Q: What does ωB97M-V/SMD//B3LYP-D4 with no outer waters give for the formation of [Sn(C₃H₄N₂)(OH)(H₂O)₂]⁺ from [Sn(H₂O)₅]²⁺ and C₃H₃N₂⁻ with release of 2 H₂O in aqueous solution (ligand, in any protonation state: pyrazole) (remark: this method missed its lab check; the method's mean absolute error on like measurements is 8.1 log units)?
A: The log10 of the binding constant at 25 °C is 22.5 and the standard Gibbs energy of reaction at 25 °C is -128.1 kJ/mol.

Q: What does PBE0-D3(BJ)/SMD//B3LYP-D4 with 12 explicit outer waters give for the aqueous equilibrium [Ga(H2O)6]³⁺ + C6H5O7³⁻ ⇌ [Ga(C6H5O7)(H2O)3] + 3 H2O (ligand, in any protonation state: citrate) (remark: the same calculation in ωB97M-V/SMD missed its lab check; the method's mean absolute error on like measurements is 2.2 log units)?
A: The log10 of the binding constant at 25 °C is 17.2.

Task: estimate the r2SCAN-D4/SMD//B3LYP-D4 with no outer waters result for ligand substitution in water (C₃H₅NO₂S²⁻ + [In(H₂O)₆]³⁺ ⇌ [In(C₃H₅NO₂S)(H₂O)₄]⁺ + 2 H₂O) (ligand, in any protonation state: L-cysteinate) (remark: the same calculation in ωB97M-V/SMD missed its lab check; the method's mean absolute error on like measurements is 8.8 log units).
Answer: log10 of the binding constant at 25 °C 39.3

Task: estimate the ωB97M-V/SMD//B3LYP-D4 with 12 explicit outer waters plus a DLPNO-CCSD(T) correction found without them result for aqueous complex formation ([Hg(H₂O)₆]^2+ + NO₃^- = [Hg(NO₃)(H₂O)₅]^+ + H₂O) (ligand, in any protonation state: nitrate) (remark: the same calculation in ωB97M-V/SMD missed its lab check; the method's mean absolute error on like measurements is 2.3 log units).
Answer: log10 of the binding constant at 25 °C 2.9

Task: estimate the PBE0-D3(BJ)/SMD//B3LYP-D4 with 12 explicit outer waters result for the aqueous equilibrium [Ga(H2O)6]³⁺ + C2H4NO2⁻ ⇌ [Ga(C2H4NO2)(H2O)4]²⁺ + 2 H2O (ligand, in any protonation state: acetohydroxamate) (remark: the same calculation in ωB97M-V/SMD missed its lab check; the method's mean absolute error on like measurements is 2.2 log units).
Answer: log10 of the binding constant at 25 °C 13.4

Task: estimate the LC-ωPBE-D3(BJ)/SMD//B3LYP-D4 with no outer waters result for [Cr(H₂O)₆]^3+ + NO₃^- <=> [Cr(NO₃)(H₂O)₅]^2+ + H₂O (aqueous) (ligand, in any protonation state: nitrate) (remark: the same calculation in ωB97M-V/SMD missed its lab check; the method's mean absolute error on like measurements is 8.8 log units).
Answer: log10 of the binding constant at 25 °C 3.3